Formula & Space group & System & Method & Remark & Result \\
\hline
PbSi₂ & C2/m, #12 & - & rev-vdW-DF2 & doubtful & near-Fermi-level density of states (DOS, window half-width ≈ 0.2 eV) 0.091 states/eV per atom \\
BiGaS₃ & - & nanosheet & PBEsol & - & computed direct gap Eg,dir 1.885 eV \\